originally bare (0001) face of alpha-Al2O3 after uptake of 10.2 HBr molecules per square nanometer, removal of one surface atom as AlBr3(g), cell area 1.37 nm² | r2SCAN+rVV10 (remark: not checked against measurements; a rebuilt layer, which a real surface needn't reach; an upper bound) | removal energy (at the easiest site found, with any ligands taken from the surface) 1.28 eV
otherwise H-covered Ge(001)-2×1, with its top layer of Si, band of the wag of SiH2 bonded to two Ge (mixed with the bend of SiH bonded to Cl and two Ge; one mode per cell) at the reacting site before the step Cl* + H* → HCl(g) (with both atoms from the first of two neighbouring top atoms that aren't dimerised (SiH-Cl and SiH-H); each site atom also has an outer H), 2.6 nm² cell | r2SCAN+rVV10 | harmonic wavenumber 651 cm-1 | harmonic wavenumber with D in place of H 484 cm-1